Calculated properties

According to HSE, rhombohedral Fe3Zn (R-3m) has a magnetic moment of 2.16 μ_B/atom.
According to r²SCAN+SOC, trigonal CrTiAs2 (P-3m1) has a magnetic moment of 0.00 μ_B/atom.
At the HSE level, tetragonal MnFeCoNi (I-4m2) (remark: doubtful: it relaxed to a cell whose proportions differ from the given one's by over 8%) shows a magnetic moment of 2.39 μ_B/atom. In experiments on MnFeCoNi (fcc, Fm-3m), the saturation moment per atom is 0.19 μB (as-cast, not at 0 K).
According to r²SCAN0, LiFeSn2O6 (R3) (remark: not the ground state) has a magnetic moment of 0.50 μ_B/atom.
At the r²SCAN level, tetragonal Ti2FeCoAl8 (I4/mmm) (on the lattice of Mn2FeCoAl8) shows a magnetic moment of 0.06 μ_B/atom.
According to rev-vdW-DF2+SOC, tetragonal Sr2K2NiO2Se2 (I4/mmm) has a magnetic moment of 0.14 μ_B/atom.
At the WC level, tetragonal Mg2Ti3Ag (P4/mmm) shows a magnetic moment of 0.24 μ_B/atom.
At the r²SCAN level, orthorhombic Y2Mn4SnSi3 (Amm2) shows a magnetic moment of 0.93 μ_B/atom.
According to r²SCAN, tetragonal Ti3Co2Cu (P4/mmm) (+3% biaxial strain in the (001) plane, other dimensions held) (remark: doubtful) has a magnetic moment of 0.17 μ_B/atom.
According to r²SCAN+rVV10, orthorhombic Mn3WB8 (Fmmm) has a magnetic moment of 0.82 μ_B/atom.
According to HISS, VCo3Al2 (P4/mmm) (+2.4% uniaxial strain along [001], other dimensions held) has a magnetic moment of 0.61 μ_B/atom.
At the r²SCAN level, trigonal Ir2Ni (P-3m1) (-2% uniaxial strain along [11-20]) shows a magnetic moment of 0.20 μ_B/atom.
At the GGA-PBEsol level, tetragonal MnNi2CuN (P4/mmm) (remark: not the ground state) shows a magnetic moment of 0.67 μ_B/atom.
At the GGA-PBEsol level, tetragonal FePt2Ni (P4/mmm) (-0.75% uniaxial strain along [001]) shows a magnetic moment of 1.17 μ_B/atom.
According to LDA, tetragonal Y3Co2Ga (P4/mmm) (-2.25% biaxial strain in the (001) plane, other dimensions held) (remark: doubtful) has a magnetic moment of 0.11 μ_B/atom.
According to HSEsol, Nd2Ru2GeSi (P4mm) (at 4 GPa) has a magnetic moment of 1.17 μ_B/atom.